DFT results

We ran PBE+D4 on the (11-20) facet of wurtzite zinc sulfide (film thickness 3.8 Å) (remark: doubtful: it includes the strain energy of another functional's geometry) and found that its specific surface energy is 0.53 J m-2. We ran DFT-LDA on AlB$_3$GaN$_2$P$_3$ [Cm, No. 8] and found that its calculated VBM–CBM gap is 0.00 eV. We ran GGA-PBEsol on the (10-10) facet of hexagonal cadmium telluride (film thickness 11.9 Å) and found that its ionization potential is 5.28 eV. When CdTe (F-43m) is measured, the ionisation energy is 5.8 eV. When Sn4S7Se [Pm] is calculated with PBE+D3(BJ), the a-axis lattice constant is 5.838 angstrom, the lattice constant b is 7.377 angstrom, the lattice constant c is 6.387 angstrom and the cell angle beta (conventional cell) is 90.01 deg. We ran HSE on the (100) facet of Ge$_3$Si$_2$Sn [I-4m2, No. 119] (film thickness: 4.0 Å, termination: H) and found that its calculated min. direct gap is 2.198 eV. When a lithium substitutional on manganese (LiMn) in manganese telluride (MnTe) [P-3m1, No. 164] (1-in-18 replacement) is calculated with GGA-PBEsol, the density of states within about 0.4 eV of the Fermi energy is 0.432 states/eV per atom, the spin polarisation near the Fermi level is 0.33 %, the net spin magnetisation per cell is 4.705 Bohr magnetons and the largest on-site spin moment is 3.854 Bohr magnetons. We ran DFT-LDA on Ir$_3$Ni [Pm-3m, No. 221] and found that its enthalpy of formation is 0.11 eV/atom. We ran PET-OMAD-S (machine-learned potential) on A15 Nb$_3$Pt [Pm-3n, No. 223] and found that its K$_0$ is 198 GPa. When MgZn3O4 [P-43m] is calculated with PBEsol+D3(BJ), the volume is 11.6 A^3/atom. We ran GGA-PBEsol on N substituting for O (site 2 of 8) in Mg3Zn5O8 [Pm] (1 in 16) and found that its a-axis lattice constant is 7.618 angstrom, its lattice constant b is 3.254 angstrom, its lattice constant c is 7.673 angstrom, its avg. dopant–NN distance (4 neighbors) is 1.944 angstrom and its change in cell volume per atom is -0.085 %. We ran GGA-PBEsol on In5As3Sb2 [I-4m2] and found that its lowest zone-center optical phonon frequency (negative if imaginary) is 16.20 cm⁻¹. When neutral interstitial lithium ($\mathrm{Li_{i}}$) in AlB$_7$N$_8$ [Cm, No. 8] (supercell of 48 atoms) is calculated with GGA-PBE, the maximum host-atom displacement Δr$_{max}$ is 0.173 angstrom.